Calculated properties

According to mBEEF, Zn5InGe (P4/mmm) has a D(E) averaged from about 0.2 eV below to about 0.2 eV above E<sub>F</sub> of 0.312 states/eV per atom.
At the HISS+SOC level, YHfAl6 (P-6m2) shows a computed E<sub>gap</sub> of 0.00 eV.
According to N12-SX, GaIn<sub>3</sub>S<sub>2</sub>Se<sub>2</sub> (R3m) (ε<sub>biax</sub> = +2% in the (0001) plane) has a computed E<sub>gap</sub> of 1.18 eV.
According to r2SCAN meta-GGA, Au<sub>2</sub>Ti<sub>5</sub>V (P-4m2) has an enthalpy of formation of -0.35 eV atom⁻¹.
According to r2SCAN meta-GGA, MoTa2W3 (P2/m) has an average nearest-neighbor distance at the 8-coordinate Mo site of 2.756 Å.
At the PET-OMAD-S (machine-learned potential) level, F<sub>2</sub>O<sub>3</sub>Sr<sub>4</sub> (C2/m) shows a V/N of 18.6 A^3/atom.
At the WC level, Ag<sub>2</sub>GdSi<sub>2</sub> (I4/mmm) shows a net spin moment of 0.00 μ_B/atom.
At the EAM (force field) level, AlTaW<sub>4</sub> (Cmmm) shows a B<sub>0</sub> of 218 GPa.